HCOOH adsorbed on Rh(111) by rev-vdW-DF2 (remark: some starts fell apart, so it may be short-lived) -> shortest O–Rh bond length between adsorbate and surface 2.15 angstrom, longest O-C bond length in the adsorbate 1.31 angstrom, d_C–H of the adsorbed species 1.10 angstrom, d_O–H of the adsorbed species 1.02 angstrom